Computed values

Cu<sub>2</sub>HgSnS<sub>2</sub>Se<sub>2</sub> (space group Ama2, No. 40) / HSE06 hybrid DFT (remark: doubtful: it includes the strain energy of another functional's geometry) / energy relative to the Fmm2 ordering 21.71 meV per atom